CoPtCu2 (space group P4mm), (110) surface, 7.5 Å film / DFT-HSE06 / calculated band gap 0.00 eV
Sr3HfAl2O9 (space group P-3m1), Ga substituting for Al, 16.7% Ga / mBEEF / density of states within about 0.4 eV of the Fermi level 0.590 states/eV per atom
Nb14 Pt1 Sn1 (space group Cmmm), neutral Pt_{Nb} (site 2 of 6), 32-atom cell, from the pure elements / DFT-PBEsol / formation energy -1.34 eV
Ni3 Ta2 Zn1(10-10) surface (space group P63/mmc), 12.6 Å film / vdW-DF3-opt1 / calculated band gap 0.00 eV
In4 S1 Se3 (space group R3m), neutral V_{In} (site 4 of 4), 32-atom cell, from the pure elements / r²SCAN+rVV10 (remark: doubtful: it includes the strain energy of another functional's geometry) / formation energy 2.78 eV
Ga2 La1 Y1(110) surface (space group P4/mmm), 20.5 Å film / r²SCAN+SOC (remark: doubtful: it includes the strain energy of another functional's geometry) / surface energy 1.00 J/m2
RbNbS3 (space group Cmc21), (010) surface, 12.2 Å film / DFT-HSE06 / electron affinity 4.55 eV
Al3 As1 Ga1 P1 Sb2 (space group Cm) / DFT (LDA) / mean electron effective mass 0.13 m_e
pyrite-type ZnO2, As_{Zn}, 1 in 16 / TASK / net spin moment of the cell 0.994 μB / largest spin moment on one atom 0.066 μB
La2 N4 W1(010) surface (space group Fddd), 13.3 Å film / rev-vdW-DF2 / electron affinity 3.37 eV
O4 Pt1 Sn1, nanosheet / DFT-HSE06 / electron affinity 4.69 eV
La2Pt3AgSn4 (space group P-4m2), Bi substituting for Sn (site 2 of 3), 1 in 16 / r²SCAN+SOC / density of states within about 0.4 eV of the Fermi level 0.441 states/eV per atom
V1 W8(100) surface (space group I4/mmm), 14.1 Å film / DFT-HSE06 / work function 4.14 eV
B1 In1 Ir1 Ni2 (space group P2/m), C_{B}, 1 in 6 / DFT-PBEsol / density of states within about 0.4 eV of the Fermi level 0.488 states/eV per atom
C2 In1 Nb4 Se1(11-20) surface (space group P-6m2), 6.5 Å film / DFT-HSE06 (remark: doubtful: it includes the strain energy of another functional's geometry) / surface energy 2.12 J/m2
C40 CrSi2 (space group P6222), Ir substituting for Cr, 1 in 9 / DFT (LDA) (remark: doubtful: it includes the strain energy of another functional's geometry) / substitution energy 1.87 eV